According to vdW-DF-C09, a sheet of Hf4PtS10 [C2/m] (layer count 2) has an ionization potential of 6.3 eV.
According to HSE06 hybrid DFT, the (11-20) surface of BaNbRhO6 [P312] (slab thickness = 5.3 Å) has an ionization potential of 7.1 eV.
According to r2SCAN meta-GGA, the (11-20) surface of CsScGeBr6 [P312] (slab thickness = 7.0 Å) has an ionization potential of 7.0 eV.
At the mBEEF level, the (010) surface of Y2Se3 [C2/c] (12.0 Å film) shows an ionization potential of 6.1 eV.